Computed values

| crystal | system | method | remark | log10 of the net turnover frequency in s⁻¹ at 150 °C, neglecting competing reactions | log10 of the net turnover frequency in s⁻¹ at 250 °C, neglecting competing reactions | log10 of the net turnover frequency in s⁻¹ at 350 °C, neglecting competing reactions | log10 of the net turnover frequency in s⁻¹ at 450 °C, neglecting competing reactions |
|---|---|---|---|---|---|---|---|
| a-HfO2 slab with 6.7 surface OH per nm² | reaction LaCp3 → La(C5H5)2* + C5H5* (LaCp3 = tris(cyclopentadienyl)lanthanum), 1.19 nm² surface unit cell, gas-phase pressure of 10 Pa | transition-state theory on ωB97M-V//r²SCAN+rVV10 | r2SCAN+rVV10 missed its lab check on sticking probabilities; one patch of a glass that a learned potential made; the product can fall back, so it assumes a further step that takes 1 s; with estimated vibrations | -2.8 | -2.3 | -3.3 | -4.9 |